amorphous Ga-Zn-O with Ga:Zn = 1:2, O atom (bonded to 2 Ga and 1 Zn; 3.70 Å from the defect) at an O vacancy holding two H (charge +2; as one H on metal and a hydroxyl; the missing O was bonded to 1 Ga and 3 Zn; nearest metals Zn at 1.7 Å, Zn at 2.0 Å, Zn at 2.9 Å, Ga at 3.0 Å and Zn at 3.1 Å) / LAK on r2SCAN geometries (remark: such values missed their lab check; a learned potential made the glass; includes a lasting rearrangement of the glass) / ¹⁷O C_Q 4.65 MHz
W(CO)6 adsorbed on bare Pd(111), coverage 0.95 per nm², reacted: split into WC5O5 (on Pd) and CO (on Pd), 1 W-C bond opened / r2SCAN+rVV10 (remark: this method missed its lab check; other products may be lower) / energy of reactive adsorption from the gas phase, negative for exothermic adsorption -4.23 eV
AlN:In,Y (8.33 and 8.33 cat%, respectively), layered hexagonal structure with the layers fixed flat, fully relaxed, single Al<sub>40</sub>In<sub>4</sub>Y<sub>4</sub>N<sub>48</sub> SQS / DFT (PBEsol) (remark: not checked against measurements) / energy relative to the wurtzite phase 224.1 meV per formula unit
monoclinic HfO<sub>2</sub>, (H<sub>i</sub> + Y<sub>Hf</sub>) complex, total spin moment of 1 μB in the -1 charge state and 0 μB in the -2 charge state, with a metastable structure in the -1 charge state / DFT (r2SCAN) (remark: one charge is never the lowest (negative U); the pair isn't bound at some charges; the host also self-traps holes; from an extrapolated curve; such barriers missed their lab check, and real ones can be far lower) / classical hole capture barrier at charge -2 from the configuration coordinate diagram 0.11 eV